DFT results

glassy La<sub>2</sub>Hf<sub>2</sub>O<sub>7</sub>, reaction La-O + NH3 → La-NH2 + H-O of one molecule with one La-O bond, at one 2.41 Å bond picked for a low transition state and for a low product, with the attacked La bonded to 6 O, and the leaving O to 1 Hf and 2 La at angles of 86° and 117° to the bond, in the product | r²SCAN+rVV10 (remark: a learned potential made the glass; other bonds change too) | partial charge of the attacked lanthanum from Bader analysis: 2.13 e | Bader charge on the leaving O atom: -1.34 e | Bader charge of the nitrogen from the molecule: -1.39 e | QTAIM charge of the transferred H atom: 0.60 e